Crystal & Symmetry & Case & Functional & Remark & Result \\
\hline
monoclinic Mo$_{2}$InBi$_{3}$O$_{12}$ & C2/c & oxygen vacancy (V$_\text{O}$), site 8f at 0.1 0.04 0.72 & DD-RSH-CAM & further charges may be stable & E$_{c}$ − ε(+2/0) 1.16 eV \\
monoclinic IrCaO$_{4}$ & P2$_{1}$ & - & r²SCAN & - & plasma frequency 0.36 eV; root-mean-square Fermi velocity 1.11 ×10⁵ m/s; resistivity–mean free path product (ρλ) 479 ×10⁻¹⁶ Ω m²; lowest plasma frequency ω$_{p}$ 0.17 eV; highest plasma frequency ω$_{p}$ in any direction 0.48 eV; ρλ product along the best axis 312 ×10⁻¹⁶ Ω m² \\
orthorhombic PbBa$_{2}$ & Pnma & conduction electrons & r²SCAN+SOC & The undoped crystal's own electrons and holes change the coefficient by 10 μV/K or more up to 10¹⁸ per cm³ at 300 K, up to 10¹⁹ at 600 K and up to 10²⁰ at 900 K, and the second set's often at heavier doping and lower temperature too. Those values hang on the gap, and on giving electrons and holes the same relaxation time. r2SCAN usually makes a gap too narrow & peak thermoelectric power factor per relaxation time at 600 K for a thermopower magnitude of 100 μV/K or more 9.8 ×10¹⁰ W/(m K² s) \\
Ca(111) coating on ZrC(110) (rock salt type) & - & - & r²SCAN+rVV10 & - & reversible work per unit area to separate the interface into two free surfaces 2.39 J/m^2; metal–substrate work of adhesion W$_{a}$ (not exceeding 2σ_metal) 1.12 J/m^2; wetting angle θ 0 ° \\
orthorhombic In$_{2}$Ca$_{3}$As$_{4}$ & Pnnm & - & r²SCAN+SOC & The undoped crystal's own electrons and holes change the coefficient by 10 μV/K or more up to 10¹⁸ per cm³ at 900 K, and the second set's often at heavier doping and lower temperature too. Those values hang on the gap, and on giving electrons and holes the same relaxation time. r2SCAN usually makes a gap too narrow. HSE06 gives these bands a gap of 0.82 eV & undoped a-axis Seebeck coefficient at 300 K -46 uV/K; intrinsic S$_{bb}$(900 K) -56 uV/K \\
SiN$_{1.333}$ glass & - & nickel substitutional on silicon (Ni$_\text{Si}$), mean over sites, Fermi level at the valence band's top, against fcc Ni and Si & r²SCAN & the same calculation in HSE06 failed its lab check in oxides; a learned potential made the glass & defect formation energy E$_{f}$ in the 0 charge state 5.50 eV; defect formation energy E$_{f}$ in the -1 charge state 5.80 eV; defect formation energy E$_{f}$ in the -2 charge state 7.19 eV; defect formation energy E$_{f}$ in the -3 charge state 10.13 eV \\
AuCrGeSe3 & Cmcm & 197Au Mössbauer spectrum & r²SCAN & - & Au Mössbauer ΔE$_{Q}$ -3.80 mm/s; EFG V$_{zz}$ (Au) -35.8 ×10²¹ V/m²; Au-site field-gradient asymmetry parameter 0.12 \\
hexagonal CdS & P6$_{3}$mc & conduction electrons & HSE06+SOC & - & Seebeck coefficient (1e+20 cm⁻³ doping, 600 K) -54 uV/K \\
Ag2IrF6 & C2/m & - & r²SCAN & - & energy distance to the opposite-spin VBM 0.26 eV \\
tetragonal MgAgAsO$_{4}$ & I-4 & silver-on-magnesium antisite (Ag$_\text{Mg}$), in equilibrium with the phases into which the crystal would decompose & r²SCAN with HSE06 band edges & further charges may be stable & E$_{form}$ at the VBM (q = 0) 0.66 eV \\
Sr2(CN2)F2 & P-3m1 & at 300 K & r²SCAN & - & percentage share of four-phonon interactions in the scattering of heat-conducting phonons 8; coherence contribution to lattice thermal conductivity in percent 3 \\
monoclinic Ir$_{2}$Mg$_{2}$Ge$_{3}$ & C2/m & - & r²SCAN & - & EFG V$_{zz}$ (Ir) -5.62 ×10²¹ V/m²; Ir-site field-gradient asymmetry parameter 0.02 \\
ScF3 & Pm-3m & Hf on Sc's site, in the growth that favours it most & r²SCAN with HSE06 band edges & further charges may be stable & formation energy for E$_{F}$ in the middle of the band gap -2.52 eV \\
Ba2PtAl2 & R-3m & - & r²SCAN & - & calculated band gap E$_{g}$ 0.00 eV \\
monoclinic InZnGeAs$_{3}$ & Cm & - & HSE06+SOC & - & intrinsic thermopower along the third most conductive direction at 300 K -439 uV/K; intrinsic thermopower along the third most conductive direction at 600 K -270 uV/K; intrinsic thermopower along the third most conductive direction at 900 K -190 uV/K \\
hexagonal PtMn$_{3}$Nb$_{2}$ & P6$_{3}$/mmc & - & r²SCAN+SOC & - & orbital magnetic moment of niobium with spins along [1 −2 0] -0.007 μ_B; orbital magnetic moment of manganese with spins along [1 −2 0] 0.025 μ_B; orbital magnetic moment of platinum with spins along [1 −2 0] 0.006 μ_B \\